{"formula": "VCrAlC", "sg": "R3m", "xc": "DFT-r2SCAN", "partial DOS of V 3d states at EF per eV and V atom": 0.92, "partial DOS of Cr 3d states at EF per eV and Cr atom": 1.00, "partial DOS of Al 3p states at EF per eV and Al atom": 0.11, "partial DOS of C 2p states at EF per eV and C atom": 0.070}
{"formula": "Zr6C3ON2", "sg": "C2/m, monoclinic", "xc": "DFT-r2SCAN", "partial DOS of Zr 4d states at EF per eV and Zr atom": 0.39, "partial DOS of C 2p states at EF per eV and C atom": 0.081, "partial DOS of O 2p states at EF per eV and O atom": 0.083, "partial DOS of N 2p states at EF per eV and N atom": 0.10}
{"formula": "Au4SrGe3", "sg": "P4/mmm, tetragonal", "xc": "DFT-r2SCAN", "partial DOS of Sr 4d states at EF per eV and Sr atom": 0.31, "partial DOS of Au 5d states at EF per eV and Au atom": 0.12, "partial DOS of Ge 4s states at EF per eV and Ge atom": 0.074, "partial DOS of Ge 4p states at EF per eV and Ge atom": 0.43}
{"formula": "RhNi3Si2", "sg": "Pmc2_1, orthorhombic", "xc": "DFT-r2SCAN", "partial DOS of Ni 3d states at EF per eV and Ni atom": 0.29, "partial DOS of Rh 4d states at EF per eV and Rh atom": 0.39, "partial DOS of Si 3p states at EF per eV and Si atom": 0.15}
{"formula": "AlMgCa", "sg": "Amm2, orthorhombic", "xc": "DFT-r2SCAN", "partial DOS of Ca 3d states at EF per eV and Ca atom": 0.55, "partial DOS of Al 3p states at EF per eV and Al atom": 0.47}
{"formula": "GaCoHf4", "sg": "P4/mcc, tetragonal", "xc": "DFT-r2SCAN", "partial DOS of Hf 5d states at EF per eV and Hf atom": 1.28, "partial DOS of Co 3d states at EF per eV and Co atom": 0.78, "partial DOS of Ga 4s states at EF per eV and Ga atom": 0.041, "partial DOS of Ga 4p states at EF per eV and Ga atom": 0.48}
{"formula": "Al4Pd2IrSr", "sg": "R-3m, rhombohedral", "xc": "DFT-r2SCAN", "partial DOS of Sr 4d states at EF per eV and Sr atom": 0.60, "partial DOS of Ir 5d states at EF per eV and Ir atom": 0.58, "partial DOS of Pd 4d states at EF per eV and Pd atom": 0.24, "partial DOS of Al 3p states at EF per eV and Al atom": 0.36}
{"formula": "In6IrBa2", "sg": "P-3m1, trigonal", "xc": "DFT-r2SCAN", "partial DOS of Ba 5d states at EF per eV and Ba atom": 0.49, "partial DOS of Ir 5d states at EF per eV and Ir atom": 0.65, "partial DOS of In 5s states at EF per eV and In atom": 0.049, "partial DOS of In 5p states at EF per eV and In atom": 0.41}
{"formula": "cubic Laves phase Fe2Y", "xc": "DFT-r2SCAN", "partial DOS of Y 4d states at EF per eV and Y atom": 0.76, "partial DOS of Fe 3d states at EF per eV and Fe atom": 0.94}
{"formula": "Zr3SrN4", "sg": "P6_3/mmc, hexagonal", "xc": "DFT-r2SCAN", "partial DOS of Sr 4d states at EF per eV and Sr atom": 0.18, "partial DOS of Zr 4d states at EF per eV and Zr atom": 0.39, "partial DOS of N 2p states at EF per eV and N atom": 0.071}
{"formula": "V2PdAgS4", "sg": "P-3m1, trigonal", "xc": "DFT-r2SCAN", "partial DOS of Ag 4d states at EF per eV and Ag atom": 0.011, "partial DOS of Pd 4d states at EF per eV and Pd atom": 0.81, "partial DOS of V 3d states at EF per eV and V atom": 0.94, "partial DOS of S 3p states at EF per eV and S atom": 0.12}
{"formula": "Ir5Y3B2", "sg": "P4/mbm, tetragonal", "xc": "DFT-r2SCAN", "partial DOS of Y 4d states at EF per eV and Y atom": 0.17, "partial DOS of Ir 5d states at EF per eV and Ir atom": 0.22, "partial DOS of B 2p states at EF per eV and B atom": 0.11}
{"formula": "NiCu2", "sg": "Pnma", "xc": "DFT-r2SCAN", "partial DOS of Ni 3d states at EF per eV and Ni atom": 0.97, "partial DOS of Cu 3d states at EF per eV and Cu atom": 0.13}
{"formula": "Sn2IrRuMg4", "sg": "P-6m2, hexagonal", "xc": "DFT-r2SCAN", "partial DOS of Ru 4d states at EF per eV and Ru atom": 1.21, "partial DOS of Ir 5d states at EF per eV and Ir atom": 0.65, "partial DOS of Sn 5s states at EF per eV and Sn atom": 0.048, "partial DOS of Sn 5p states at EF per eV and Sn atom": 0.73}
{"formula": "AlAgIrLa2", "sg": "P2_1/m, monoclinic", "xc": "DFT-r2SCAN", "partial DOS of La 5d states at EF per eV and La atom": 0.90, "partial DOS of La 4f states at EF per eV and La atom": 0.094, "partial DOS of Ir 5d states at EF per eV and Ir atom": 0.28, "partial DOS of Ag 4d states at EF per eV and Ag atom": 0.050, "partial DOS of Al 3p states at EF per eV and Al atom": 0.72}
{"formula": "In9Cu2Ba3", "sg": "Immm, orthorhombic", "xc": "DFT-r2SCAN", "partial DOS of Ba 5d states at EF per eV and Ba atom": 0.53, "partial DOS of Cu 3d states at EF per eV and Cu atom": 0.080, "partial DOS of In 5s states at EF per eV and In atom": 0.070, "partial DOS of In 5p states at EF per eV and In atom": 0.29}
{"formula": "Ti3B2", "sg": "P4/mbm", "xc": "DFT-r2SCAN", "partial DOS of Ti 3d states at EF per eV and Ti atom": 0.72, "partial DOS of B 2p states at EF per eV and B atom": 0.13}
{"formula": "Sn4PdCo", "sg": "R-3m, rhombohedral", "xc": "DFT-r2SCAN", "partial DOS of Co 3d states at EF per eV and Co atom": 0.63, "partial DOS of Pd 4d states at EF per eV and Pd atom": 0.14, "partial DOS of Sn 5s states at EF per eV and Sn atom": 0.070, "partial DOS of Sn 5p states at EF per eV and Sn atom": 0.21}
{"formula": "CuAg5F6", "sg": "P-1, triclinic", "xc": "DFT-r2SCAN", "partial DOS of Ag 4d states at EF per eV and Ag atom": 0.054, "partial DOS of Cu 3d states at EF per eV and Cu atom": 0.29, "partial DOS of F 2p states at EF per eV and F atom": 0.082}
{"formula": "AlAuSc", "sg": "P-62m, hexagonal", "xc": "DFT-r2SCAN", "partial DOS of Sc 3d states at EF per eV and Sc atom": 0.60, "partial DOS of Au 5d states at EF per eV and Au atom": 0.062, "partial DOS of Al 3p states at EF per eV and Al atom": 0.33}
{"formula": "Y6Rh2AsTe3", "sg": "C2/m", "xc": "r2SCAN+rVV10", "partial DOS of Y 4d states at EF per eV and Y atom": 0.79, "partial DOS of Rh 4d states at EF per eV and Rh atom": 0.14, "partial DOS of As 4s states at EF per eV and As atom": 0.007, "partial DOS of As 4p states at EF per eV and As atom": 0.17, "partial DOS of Te 5s states at EF per eV and Te atom": 0.011, "partial DOS of Te 5p states at EF per eV and Te atom": 0.10}
{"formula": "In2CoLa6", "sg": "C2/m, monoclinic", "xc": "DFT-r2SCAN", "partial DOS of La 5d states at EF per eV and La atom": 0.91, "partial DOS of La 4f states at EF per eV and La atom": 0.10, "partial DOS of Co 3d states at EF per eV and Co atom": 0.25, "partial DOS of In 5s states at EF per eV and In atom": 0.008, "partial DOS of In 5p states at EF per eV and In atom": 0.64}
{"formula": "NiCaSi2", "sg": "R-3m, rhombohedral", "xc": "DFT-r2SCAN", "partial DOS of Ca 3d states at EF per eV and Ca atom": 0.28, "partial DOS of Ni 3d states at EF per eV and Ni atom": 0.22, "partial DOS of Si 3p states at EF per eV and Si atom": 0.24}
{"formula": "SnGaLa4O", "sg": "Cmcm, orthorhombic", "xc": "DFT-r2SCAN", "partial DOS of La 5d states at EF per eV and La atom": 0.96, "partial DOS of La 4f states at EF per eV and La atom": 0.10, "partial DOS of Ga 4s states at EF per eV and Ga atom": 0.014, "partial DOS of Ga 4p states at EF per eV and Ga atom": 0.32, "partial DOS of Sn 5s states at EF per eV and Sn atom": 0.007, "partial DOS of Sn 5p states at EF per eV and Sn atom": 0.16}
{"formula": "Ga3Zn3CuPd2", "sg": "P-62m, hexagonal", "xc": "DFT-r2SCAN", "partial DOS of Pd 4d states at EF per eV and Pd atom": 0.17, "partial DOS of Cu 3d states at EF per eV and Cu atom": 0.047, "partial DOS of Zn 3d states at EF per eV and Zn atom": 0.008, "partial DOS of Ga 4s states at EF per eV and Ga atom": 0.069, "partial DOS of Ga 4p states at EF per eV and Ga atom": 0.28}
{"formula": "Ga2Ag3La3", "sg": "Cmcm, orthorhombic", "xc": "DFT-r2SCAN", "partial DOS of La 5d states at EF per eV and La atom": 1.23, "partial DOS of La 4f states at EF per eV and La atom": 0.15, "partial DOS of Ag 4d states at EF per eV and Ag atom": 0.094, "partial DOS of Ga 4s states at EF per eV and Ga atom": 0.045, "partial DOS of Ga 4p states at EF per eV and Ga atom": 1.24}
{"formula": "InRuCoHf", "sg": "F-43m, cubic", "xc": "DFT-r2SCAN", "partial DOS of Hf 5d states at EF per eV and Hf atom": 0.098, "partial DOS of Co 3d states at EF per eV and Co atom": 0.22, "partial DOS of Ru 4d states at EF per eV and Ru atom": 0.17, "partial DOS of In 5s states at EF per eV and In atom": 0.002, "partial DOS of In 5p states at EF per eV and In atom": 0.042}
{"formula": "Pd2Eu5", "sg": "C2/c, monoclinic", "xc": "DFT-r2SCAN", "partial DOS of Eu 5d states at EF per eV and Eu atom": 0.62, "partial DOS of Eu 4f states at EF per eV and Eu atom": 0.30, "partial DOS of Pd 4d states at EF per eV and Pd atom": 0.11}
{"formula": "Ir2NpB2C", "sg": "I4/mmm, tetragonal", "xc": "DFT-r2SCAN", "partial DOS of Np 6d states at EF per eV and Np atom": 0.24, "partial DOS of Np 5f states at EF per eV and Np atom": 0.71, "partial DOS of Ir 5d states at EF per eV and Ir atom": 0.42, "partial DOS of B 2p states at EF per eV and B atom": 0.084, "partial DOS of C 2p states at EF per eV and C atom": 0.18}
{"formula": "Sn3InCu4La2", "sg": "P-4m2, tetragonal", "xc": "DFT-r2SCAN", "partial DOS of Sn 5p states at EF per eV and Sn atom": 0.37}
{"formula": "AuAg5Sr6", "sg": "Cmmm, orthorhombic", "xc": "DFT-r2SCAN", "partial DOS of Sr 4d states at EF per eV and Sr atom": 1.08, "partial DOS of Ag 4d states at EF per eV and Ag atom": 0.035, "partial DOS of Au 5d states at EF per eV and Au atom": 0.054}
{"formula": "Zn5Ca6Ge", "sg": "Cmmm, orthorhombic", "xc": "DFT-r2SCAN", "partial DOS of Ca 3d states at EF per eV and Ca atom": 0.47, "partial DOS of Zn 3d states at EF per eV and Zn atom": 0.004, "partial DOS of Ge 4s states at EF per eV and Ge atom": 0.023, "partial DOS of Ge 4p states at EF per eV and Ge atom": 0.24}